DFT results

When Li3Tl2 (R-3m) is calculated with r2SCAN, the absorption of a small sphere in water (400 to 700 nm) is 14 μm²/μm³ and the absorption of a small sphere in water (700 to 1350 nm) is 5.6 μm²/μm³.
When LaSc3Ag2 (P4/mmm) is calculated with r2SCAN, the absorption of a small sphere in water (400 to 700 nm) is 23 μm²/μm³ and the absorption of a small sphere in water (700 to 1350 nm) is 6.0 μm²/μm³.